[r2SCAN+rVV10//rev-vdW-DF2] the reaction BH3* → BH2* + H* on Ru(0001) (remark: the same calculation in rev-vdW-DF2 missed its lab check): transition-state energy relative to the adsorbed reactant = 0.28 eV, transition-state level on the energy profile, with the gas-phase reactant as zero = -3.06 eV
[optB88-vdW//rev-vdW-DF2] H-transfer step from adsorbed CCHCHCHC to the Mo(110) surface, CCHCHCHC* → CCHCHCC* + H* (remark: the same calculation in rev-vdW-DF2 missed its lab check): transition-state energy relative to the adsorbed reactant = 0.69 eV